DFT results

Crystal & Symmetry & System & Functional & Remark & Result \\
\hline
monoclinic HfO2 & P21/c & C on O's site next to La on Hf's site, charge -2, spin 1/2, on the O site with 4 Hf at a mean 2.20 Å, about C1 symmetry, nucleus: O with 3 Hf at 2.04 to 2.17 Å, 2.85 Å from the atom with the most spin & r²SCAN on HSE06 geometries & in a test radical the isotropic part was over 25% off the all-electron value & Fermi contact hyperfine coupling a$_{iso}$ of ¹⁷O -13.6 MHz; axial component of the ¹⁷O hyperfine tensor, (A∥ − A$_{iso}$)/2 -4.96 MHz \\
monoclinic Ga$_{2}$O$_{3}$ & - & beryllium–lithium complex (Be$_\text{Ga}$–Li$_\text{i}$), charge +1, spin 1/2, on the Ga site with 4 O at a mean 1.84 Å, about Cs symmetry, nucleus: O with 1 Li at 1.97 Å and 2 Ga at 2.07 to 2.08 Å, with the most spin & PBEsol on HSE06 geometries & - & Fermi contact hyperfine coupling a$_{iso}$ of ¹⁷O -22.1 MHz; axial component of the ¹⁷O hyperfine tensor, (A∥ − A$_{iso}$)/2 -83.0 MHz; ¹⁷O NQCC -8.74 MHz; net unpaired spin inside the atomic Voronoi polyhedron 0.562 electrons \\
rocksalt MgO & - & boron–nitrogen complex (B$_\text{Mg}$–N$_\text{O}$), charge +1, spin 1/2, about Cs symmetry, nucleus: O with 1 B at 1.41 Å and 4 Mg at 2.16 to 2.25 Å, 2.44 Å from the atom with the most spin, mean of 2 alike & DD-PBE0 on HSE06 geometries & this charge is never the stable one & Fermi contact hyperfine coupling a$_{iso}$ of ¹⁷O -6.63 MHz; axial component of the ¹⁷O hyperfine tensor, (A∥ − A$_{iso}$)/2 -6.47 MHz; ¹⁷O NQCC -4.14 MHz; net unpaired spin inside the atomic Voronoi polyhedron 0.033 electrons \\
ordered Hf$_{0.5}$Zr$_{0.5}$O$_{2}$ & Pc, No. 7 & gallium–titanium complex (Ga$_\text{Hf}$–Ti$_\text{Hf}$), polar orthorhombic phase, Hf and Zr in alternate (001) planes, charge 0, spin 1/2, about C1 symmetry, nucleus: O with 1 Ti at 1.85 Å and 1 Zr at 2.18 Å, with the most spin & PBEsol on HSE06 geometries & a lower, rearranged state exists & Fermi contact hyperfine coupling a$_{iso}$ of ¹⁷O -29.2 MHz; axial component of the ¹⁷O hyperfine tensor, (A∥ − A$_{iso}$)/2 -67.5 MHz; ¹⁷O NQCC -6.52 MHz; net unpaired spin inside the atomic Voronoi polyhedron 0.444 electrons \\